{"formula": "formation of SiHF2(OGeH3) and H2O from SiHF2(GeH3) and H2O2 in aqueous solution", "case": "purely implicit solvation in pure water, undissociated molecules at 1 M", "xc": "ωB97M-V/SMD//B3LYP-D4", "remark": "checked against only a few measurements", "Gibbs free energy of reaction at 25 °C [kJ mol⁻¹]": -479.9, "electronic reaction energy ΔE [kJ mol⁻¹]": -496.6}
{"formula": "aqueous reaction H2O2 + H16Si10 (SMILES [SiH2]1[SiH]2[SiH2][SiH]3[SiH2][SiH]1[SiH2][SiH]([SiH2]2)[SiH2]3) → H2O + H16OSi10 (SMILES O[SiH]1[SiH]2[SiH2][SiH]3[SiH2][SiH]([SiH2]2)[SiH2][SiH]1[SiH2]3)", "case": "purely implicit solvation in pure water, undissociated molecules at 1 M", "xc": "DLPNO-CCSD(T)/CBS//B3LYP-D4 plus ωB97M-V/SMD solvation", "remark": "checked against only a few measurements", "Gibbs free energy of reaction at 25 °C [kJ mol⁻¹]": -411.4}
{"formula": "formation of Si(OH)(SiH3)2(OSiH3) and SiH4 from H2O and Si(SiH3)3(OSiH3) in aqueous solution", "case": "purely implicit solvation in pure water, undissociated molecules at 1 M", "xc": "PBE0-D3(BJ)/SMD//B3LYP-D4", "remark": "checked against only a few measurements", "Gibbs free energy of reaction at 25 °C [kJ mol⁻¹]": -76.6}
{"formula": "aqueous reaction HF + H4O6Si2 (SMILES O[Si]1(O)O[Si](O)(O)O1) → Si(OH)3(OSiF(OH)2)", "case": "purely implicit solvation in pure water, undissociated molecules at 1 M", "xc": "PBE0-D3(BJ)/SMD//B3LYP-D4", "remark": "checked against only a few measurements; the continuum hydrates HF too weakly", "Gibbs free energy of reaction at 25 °C [kJ mol⁻¹]": -108.5}
{"formula": "aqueous-phase reaction H2O2 + Si(OH)3(OB(OH)2) → B(OH)2(OOH) + Si(OH)4", "case": "purely implicit solvation in pure water, undissociated molecules at 1 M", "xc": "ωB97M-V/C-PCM//B3LYP-D4", "remark": "checked against only a few measurements", "Gibbs free energy of reaction at 25 °C [kJ mol⁻¹]": 6.3}
{"formula": "aqueous-phase reaction HF + Si(OH)(CH3)2(OSi(OH)3) → SiF(OH)(CH3)2 + Si(OH)4", "case": "purely implicit solvation in pure water, undissociated molecules at 1 M", "xc": "DLPNO-CCSD(T)/CBS//B3LYP-D4 plus ωB97M-V/SMD solvation", "remark": "checked against only a few measurements; the continuum hydrates HF too weakly", "Gibbs free energy of reaction at 25 °C [kJ mol⁻¹]": -37.4}
{"formula": "the aqueous reaction NH3 + Si(OH)(NHSiH3)3 → SiH3(NH2) + Si(OH)(NH2)(NHSiH3)2", "case": "undissociated molecules at 1 mol/L in pure water, no explicit solvent", "xc": "DLPNO-CCSD(T)/CBS//B3LYP-D4 plus ωB97M-V/SMD solvation", "remark": "checked against only a few measurements", "Gibbs free energy of reaction at 25 °C [kJ mol⁻¹]": 10.9}
{"formula": "the aqueous reaction SiF4 + NH3 → HF + SiF3(NH2)", "case": "undissociated molecules at 1 mol/L in pure water, no explicit solvent", "xc": "ωB97M-V/SMD//B3LYP-D4", "remark": "checked against only a few measurements; the continuum hydrates HF too weakly", "Gibbs free energy of reaction at 25 °C [kJ mol⁻¹]": 42.9, "electronic reaction energy ΔE [kJ mol⁻¹]": 44.8}
{"formula": "the aqueous reaction HF + SiF2(OH)(NHSiH3) → SiH3(NH2) + SiF3(OH)", "case": "undissociated molecules at 1 mol/L in pure water, no explicit solvent", "xc": "PBE0-D3(BJ)/SMD//B3LYP-D4", "remark": "checked against only a few measurements; the continuum hydrates HF too weakly", "Gibbs free energy of reaction at 25 °C [kJ mol⁻¹]": -49.2}
{"formula": "the aqueous reaction H2O2 + GeH(GeH3)(SiH3)2 → H2O + GeH(SiH3)2(OGeH3)", "case": "undissociated molecules at 1 mol/L in pure water, no explicit solvent", "xc": "ωB97M-V/SMD//B3LYP-D4", "remark": "checked against only a few measurements", "Gibbs free energy of reaction at 25 °C [kJ mol⁻¹]": -329.8, "electronic reaction energy ΔE [kJ mol⁻¹]": -342.6}
{"formula": "formation of SiCl(CH3)3 and SiH3(OH) from Si(CH3)3(OSiH3) and HCl in aqueous solution", "case": "purely implicit solvation in pure water, undissociated molecules at 1 M", "xc": "ωB97M-V/SMD//B3LYP-D4", "remark": "checked against only a few measurements", "Gibbs free energy of reaction at 25 °C [kJ mol⁻¹]": -6.8, "electronic reaction energy ΔE [kJ mol⁻¹]": -7.4}
{"formula": "aqueous H2O2 + Sn(OH)2(CH3)(OSn(OH)3) reaction that gives Sn(OH)3(OOH) + Sn(OH)3(CH3)", "case": "purely implicit solvation in pure water, undissociated molecules at 1 M", "xc": "DLPNO-CCSD(T)/CBS//B3LYP-D4 plus ωB97M-V/SMD solvation", "remark": "checked against only a few measurements", "Gibbs free energy of reaction at 25 °C [kJ mol⁻¹]": 18.4}
{"formula": "formation of HCl and Si(NH2)(SiH3)3 from NH3 and SiCl(SiH3)3 in aqueous solution", "case": "purely implicit solvation in pure water, undissociated molecules at 1 M", "xc": "LC-ωPBE-D3(BJ)/SMD//B3LYP-D4", "remark": "checked against only a few measurements", "Gibbs free energy of reaction at 25 °C [kJ mol⁻¹]": 54.4}
{"formula": "the aqueous reaction H2O + SnH3(GeH3) → GeH3(OH) + SnH4", "case": "undissociated molecules at 1 mol/L in pure water, no explicit solvent", "xc": "PBE0-D3(BJ)/SMD//B3LYP-D4", "remark": "checked against only a few measurements", "Gibbs free energy of reaction at 25 °C [kJ mol⁻¹]": 28.8}
{"formula": "formation of SiF3(OH) and H2 from SiHF3 and H2O in aqueous solution", "case": "purely implicit solvation in pure water, undissociated molecules at 1 M", "xc": "PBE0-D3(BJ)/SMD//B3LYP-D4", "remark": "checked against only a few measurements", "Gibbs free energy of reaction at 25 °C [kJ mol⁻¹]": -79.1}
{"formula": "the aqueous reaction HF + Ge(OH)3(SiH3) → GeF(OH)3 + SiH4", "case": "undissociated molecules at 1 mol/L in pure water, no explicit solvent", "xc": "r2SCAN-D4/SMD//B3LYP-D4", "remark": "checked against only a few measurements; the continuum hydrates HF too weakly", "Gibbs free energy of reaction at 25 °C [kJ mol⁻¹]": -53.0}